{"compound": "tetragonal SrLa2", "space_group": "#139", "system": "(110)-oriented surface, 7.9-Å-thick slab", "method": "MACE-MPA-0 (machine-learned potential)", "specific surface energy [J/m²]": 0.5}
{"compound": "tetragonal Ti4Mn3Fe", "space_group": "#123", "system": "vanadium-on-Ti substitution (next to 8 Mn), 1 in every 16 substituted", "method": "r2SCAN", "remark": "doubtful", "a [Å]": 3.000, "c [Å]": 11.98, "average nearest-neighbor distance at the 8-coordinate dopant site [Å]": 2.557, "relative change in volume per atom [%]": -0.575}